The (110) surface of SrH2 (space group Fm-3m) was studied in r2SCAN meta-GGA, where its surface energy σ equals 0.5 J/m^2.
The (210) surface of α-MgH2 (space group P42/mnm) was studied in r2SCAN meta-GGA, where its surface energy σ equals 0.7 J/m^2.